First-principles data

| crystal | space group | system | functional | remark | isotropic hyperfine coupling constant of ¹⁸¹Ta [MHz] |
|---|---|---|---|---|---|
| monoclinic ZrO2 | P21/c | Si on Zr's site next to Ta on Zr's site, charge 0, spin 1/2, about C1 symmetry, nucleus: Ta with 7 O at 1.95 to 2.27 Å, part of the defect, 3.74 Å from the atom with the most spin | DD-PBE0 on HSE06 geometries | transition-metal guests' couplings missed their lab check; this charge is never the stable one; the PAW potential made test molecules' isotropic parts too large; the isotropic part lacks core polarization | -10.5 |
| rutile SnO2 | P4_2/mnm | Ta–Ga complex (Ta_Sn–Ga_Sn), charge +1, spin 1/2, about Cs symmetry, nucleus: Ta with 6 O at 1.90 to 2.06 Å, part of the defect, 4.83 Å from the atom with the most spin | DFT-HSE06 | transition-metal guests' couplings missed their lab check; the PAW potential made test molecules' isotropic parts too large; the isotropic part lacks core polarization; in a test radical the isotropic part was over 25% off the all-electron value | -0.34 |
| HfZrO4 | Pc | vacancy–Ta complex (V_O–Ta_Hf), polar orthorhombic phase, Hf and Zr in alternate (001) planes, charge 0, spin 1/2, on the O site with 2 Hf and 2 Zr at a mean 2.19 Å, about C1 symmetry, nucleus: Ta with 6 O at 2.03 to 2.18 Å, part of the defect and with the most spin | PBEsol on HSE06 geometries | transition-metal guests' couplings missed their lab check; much of the isotropic part may be the PAW potential's error; the PAW potential made test molecules' isotropic parts too large; the orbital term is left out, and may be large; the isotropic part lacks core polarization | -137 |